DFT results

compound & symmetry & case & functional & result \\
\hline
LaCdAsO & P4/nmm & temperature: 300, bands: hse06, carriers: holes, doping: 19 & phonons at Γ and the response to a field (r2SCAN) & low-frequency dielectric constant used as input to AMSET 27.1; effective POP energy 32 meV \\
magnesium scandium oxide (MgSc2O4) & Fd-3m & - & r2SCAN+rVV10 & net magnetization 0.00 Bohr magnetons per atom \\